| Crystal | Theory | Work of separation [J/m²] | Shortest distance across [Å] | Interface dipole [eV] |
|---|---|---|---|---|
| ZnSnP<sub>2</sub>(110) with an AlInP<sub>2</sub>(112) [zincblende (110)] overlayer, lattice match 2 | r²SCAN+rVV10 | 1.92 | 2.35 | -0.10 |